Calculated properties

Within HSEsol, a film, in (110) orientation, of GaCoGe (about 10 Å thick (on the ordered crystal's own axes), with Ni for the outermost Co) is found to have a density of states within about 0.2 eV of the Fermi level of 0.443 states/eV per atom.
Within HSE06, the (101̄1) surface plane of tungsten dinitride (WN₂) [#181] (15.8 Å film) is found to have a computed smallest direct gap of 0.949 eV.